Calculated properties

Task: estimate the BEEF-vdW result for pseudowollastonite-type O3SiSr.
Answer: E_form -3.07 eV per atom
As measured, O3SiSr (C2/c) has a formation enthalpy of -1633.9 kJ/mol (298 K).

Q: What does r²SCAN+U give for brownmillerite-type Co2O5Sr2 (Ima2, orthorhombic)?
A: The E_form is -2.08 eV per atom.

Q: What does optB86b-vdW give for 1T-S2Zr (P-3m1, trigonal)?
A: The E_form is -1.64 eV per atom.
As measured, it has a formation enthalpy of -135.3 kcal/mol (298 K).

Task: estimate the B3LYP result for NaTl-type InLi.
Answer: E_form -0.35 eV per atom

Q: What does PBE give for scheelite-type INaO4?
A: The E_form is -0.60 eV per atom.
Experimentally, INaO4 (I41/a) has a formation enthalpy of -429 kJ/mol (298 K).

Task: estimate the optB88-vdW result for L12 Cu3Pd (Pm-3m, cubic).
Answer: E_form -0.11 eV per atom

Task: estimate the PBE result for zircon-type CrO4Y.
Answer: E_form -2.64 eV per atom

Task: estimate the PBEsol result for D03 Fe3Ga (Fm-3m, cubic).
Answer: E_form -0.09 eV per atom

Q: What does BLYP give for tetragonal BCo2 (I4/mcm, tetragonal)?
A: The E_form is -0.12 eV per atom.

Task: estimate the RPBE result for layered LiO2V (R-3m, rhombohedral).
Answer: E_form -2.10 eV per atom

Q: What does PBEsol give for orthorhombic LaTe3 (Cmcm, orthorhombic)?
A: The E_form is -1.09 eV per atom.

Q: What does revPBE+D3 give for orthorhombic Ba2GaTe5Y (Cmc21, orthorhombic)?
A: The E_form is -1.31 eV per atom.